Crystal, Space group, System, Functional, Remark, Result
GaAuTi, "F-43m, #216", -, DFT (PBEsol), doubtful, static k value 28.0
InGaN2, Cm, -, MACE-MPA-0 (machine-learned potential), -, lowest ω_opt(Γ) (< 0 if imaginary) 84.05 cm-1
Pt4Sc2Mg2B, "I4/mmm, #139", -, hybrid DFT (HSE06), -, N(E) within ~0.2 eV of E_F 0.337 states/eV per atom
ordered SrMgSi0.5Ge0.5, "Pmc21, #26", -, DFT (r2SCAN), -, mean bond length at the Ge site for 9-fold coordination 3.110 angstrom
CuWTi, "P4/nmm, #129", under biaxial strain of +2.4% in the (110) plane, DFT (PBEsol), -, volume per atom 14.7 Å³ per atom
CsClI6, "R-3m, #166", -, PBEsol+D3(BJ), -, calculated band gap 0.66 eV
Mo3ZrC4, "I4/mmm, #139", using the ZrTa3C4 cell parameters, DFT (r2SCAN), -, average nearest-neighbor distance ⟨d_NN⟩ 2.245 angstrom; mean distance d_avg of the 6 nearest atoms from the Mo site 2.254 angstrom
SnSc2N3, "Immm, #71", -, r2SCAN+SOC, -, volume per atom 12.3 Å³ per atom
Mo4TiSc, "F-43m, #216", -, SCAN, -, volume per atom 17.3 Å³ per atom
Nb3Hf4, "I4/mmm, #139", -, DFT (r2SCAN), -, N(E) within ~0.2 eV of E_F 1.567 states/eV per atom
ordered RaBe2As0.5P1.5, "Amm2, #38", -, DFT (PBEsol), -, "Hill shear modulus 50.64 GPa; E_Hill 121.9 GPa; Γ-point frequency of the computational cell's topmost phonon branch 553.3 cm-1; excess enthalpy over a mechanical mixture of I4/mmm RaBe2P2 and I4/mmm RaBe2As2 2.104 meV atom⁻¹; Poisson's ratio (Voigt–Reuss–Hill average) 0.204; speed of sound (longitudinal, polycrystalline) 4.822 km/s"
PtMgLaGe2, "I-4m2, #119", -, r2SCAN+SOC, -, volume per atom 20.0 Å³ per atom
PtCu2Al4, Cmmm, -, DFT (LDA), -, calculated band gap 0.00 eV
SiF3, "Fm-3m, #225", -, WC, -, ΔH_f -2.56 eV atom⁻¹
AlYCd, "P63/mmc, #194", -, LAK, -, N(E) within ~0.2 eV of E_F 0.580 states/eV per atom
Au4SnSiBi4, Pm, +1.5% biaxial strain in the (001) plane, DFT (PBEsol), -, volume per atom 25.3 Å³ per atom